InGaZnO4 (amorphous, low density, 4.75 g/cm³), O atom (bonded to 1 In and 1 Ga; to 2 In and 1 Ga without the defect; 1.73 Å from the defect) at interstitial H (charge -1; as a hydroxyl; nearest metals Zn at 2.5 Å, In at 2.7 Å, In at 2.7 Å, Ga at 2.9 Å and Ga at 3.6 Å) by LAK on r²SCAN geometries (remark: such values missed their lab check; a learned potential made the glass; it may ionize in a larger cell; metals trap two of the electrons, and in HSE06 such forms are almost never as stable as charge +1) → ¹⁷O quadrupole coupling constant (C_Q) -5.63 MHz